{"formula": "Ge(100)-(2×1), with one F on each dimer atom", "case": "etch step (*Ge)2(*GeF)GeF + Br2(g) → (*Ge)2GeBrF + *GeBrF (Br2 breaking the Ge-Ge dimer bond), 1.28 nm² cell", "xc": "r2SCAN+rVV10", "remark": "a state is metallic, and so sensitive to the k-mesh; its electronic state is in doubt", "Ge-Br bond length at the saddle point, shorter of two new bonds [angstrom]": 2.45, "transition-state Ge-Br distance, longer of the two bonds made [angstrom]": 3.36, "TS bond distance of the Br–Br bond cleaved in the reaction [angstrom]": 2.59, "TS bond distance of the Ge–Ge bond cleaved in the reaction [angstrom]": 2.86}